Formula	Symmetry	System	Functional	Remark	Result	measured
TaRuCoAl	P4mm	at 6 GPa	MACE-MPA-0 (machine-learned potential)	-	lowest optical phonon at the zone centre (negative if imaginary) 140.2 cm⁻¹	-
Ta2NbWSe8	P2/m	-	PET-MAD-S 1.6 (machine-learned potential)	-	lowest optical phonon at the zone centre (negative if imaginary) 48.49 cm⁻¹	-
HgO	P63mc	-	DFT (PBEsol)	-	lowest optical phonon at the zone centre (negative if imaginary) 33.52 cm⁻¹	-
ordered Mg0.5Zn0.5O	I-42d	-	DFT (PBE)	-	lowest optical phonon at the zone centre (negative if imaginary) 146.9 cm⁻¹; mean electronic relative permittivity 3.735	-
Cd2Zn2S3Se	P3m1	-	Stillinger-Weber (force field)	-	lowest optical phonon at the zone centre (negative if imaginary) 58.00 cm⁻¹	-
MgGa2O4	I4/mmm	-	SevenNet-l3i5 (machine-learned potential)	-	lowest optical phonon at the zone centre (negative if imaginary) -327.2 cm⁻¹	-
GaAlAsSb	Pmm2	-	DFT (PBE)	-	lowest optical phonon at the zone centre (negative if imaginary) 66.93 cm⁻¹	-
Cd2PI	P3m1	(0001) biaxial strain, ε = -0.8%	rev-vdW-DF2	-	lowest optical phonon at the zone centre (negative if imaginary) 29.15 cm⁻¹	-
NiCoAl2	P4/mmm	-	SevenNet-0 (machine-learned potential)	-	lowest optical phonon at the zone centre (negative if imaginary) 145.9 cm⁻¹	-
WSSe	-	sheet, -2% biaxial strain in its plane	DFT (PBE)	-	lowest optical phonon at the zone centre (negative if imaginary) 199.1 cm⁻¹	-
cubic BaZrO3	Pm-3m	relaxed from Pm-3m	DFT (r2SCAN)	-	lowest optical phonon at the zone centre (negative if imaginary) 104.8 cm⁻¹; mean electronic relative permittivity 4.482; long-wavelength refractive index (mean over directions) 2.117; birefringence (extraordinary less ordinary index) 0.000	electronic permittivity 4
NaAgClBr	R3m	-	DFT (PBE)	doubtful	lowest optical phonon at the zone centre (negative if imaginary) 56.72 cm⁻¹	-
ordered Ge0.25Si0.75	P-4m2	(100) plane strained biaxially by +3.6%, remaining dimensions unchanged	PET-OMAD-S (machine-learned potential)	-	lowest optical phonon at the zone centre (negative if imaginary) 128.8 cm⁻¹	-
La2Al3Sn	Pmm2	-	DFT (PBEsol)	-	lowest optical phonon at the zone centre (negative if imaginary) 61.91 cm⁻¹	-
TaN	P63mc	-	PET-MAD-S 1.6 (machine-learned potential)	-	lowest optical phonon at the zone centre (negative if imaginary) 110.5 cm⁻¹	-
ordered Sn0.125Si0.375Ge0.5	P-43m	(001) biaxial strain, ε = +1%	GFN1-xTB (tight binding)	-	lowest optical phonon at the zone centre (negative if imaginary) 53.11 cm⁻¹	-